Q: What does DFT (LDA) give for ordered Cs₀.₅K₀.₅SbS₀.₅Se₁.₅ in P1, #1 (remark: doubtful: it includes the strain energy of another functional's geometry)?
A: The mixing energy relative to K₂Sb₂SSe₃ and Cs₂Sb₂SSe₃ in the P1 structure is 22.62 meV per atom.